Compound & Symmetry & Case & Theory & net spin moment [Bohr magnetons per atom] \\
\hline
PbMnCl₆ & #51 & - & DFT-LDA & 0.48 \\
CuIn₂GeO₆ & #187 & - & AM05 & 0.00 \\
LiLaVAs₂ & #47 & magnetic moments reversed on every other (100) plane & WC & 0.00 \\
CrTiHfN₃ & #44 & +2% (001) biaxial strain, out-of-plane dimension fixed & rSCAN & 0.37 \\
Na₂VF₆ & #136 & - & PBE+U & 0.11 \\
CrNbTe₄ & #65 & - & DFT (PBEsol) & 0.42 \\
Li₂MnNb₃O₈ & #160 & - & DFT (PBE) & 0.15 \\
Cu₃Fe₂CoO₆ & #12 & - & PBE+U & 1.00 \\
Fe₂IrPd & #123 & (001) biaxial strain, ε = +1.6% & RPBE & 0.00 \\
Ag₂FeF₄ & #91 & - & r2SCAN meta-GGA & 0.59 \\
MnFeF₅ & #15 & - & r2SCAN meta-GGA & 0.00 \\
AlMoCo₄ & #216 & - & DFT-LDA & 0.00 \\